Computed values

According to DFT-r2SCAN, Pd3B in Pnma, orthorhombic has a bulk modulus B_0 of 192 GPa. At the RPBE level, a (010)-oriented surface of LaIrIn2 in Cmcm, orthorhombic (slab: large) shows a nitrogen adsorption energy calculated with the RPBE functional of -0.27 eV, an oxygen adsorption energy calculated with the RPBE functional of -1.43 eV and a difference in energy of adsorption (N minus O) at the GGA-RPBE level of 1.16 eV. At the r2SCAN, against HSE06's band edges level, an interstitial Fe atom (Fe_i) in orthorhombic Ru2Si3 shows a donor transition level below the conduction band minimum of 0.25 eV and a trap depth of the deepest defect level, relative to the nearest band edge of 0.51 eV. At the DFT-r2SCAN level, NaLaPdO3 in C2/m, monoclinic shows a net spin moment of 0.00 μ_B/atom. At the DFT-r2SCAN level, a (0001)-oriented surface of Sc10In3Te3 in P-62m, hexagonal (remark: on the Sc side of (0001), O next to Sc, H to In and Sc) shows a r²SCAN barrier height ΔE‡ for dissociating adsorbed H2O of 0.41 eV and a r2SCAN saddle-point energy for H2O dissociation of -0.638 eV. According to DFT-r2SCAN, CrB-type YGe in Cmcm has a D_calc of 5.90 g/cm^3, a formation energy with respect to competing phases of -37 meV atom⁻¹, an E_coh of 4.98 eV/atom and a DOS(E_F) of 0.44 per eV per atom. According to DFT-r2SCAN, Zr32GeTe31 in Cm, monoclinic has a cell volume per atom of 24.7 Å³/atom. According to r2SCAN+rVV10, Cu8Cd3RhSn4Te8Se8 in Imm2, orthorhombic has a shear modulus G of 19 GPa and a Young modulus of 52 GPa.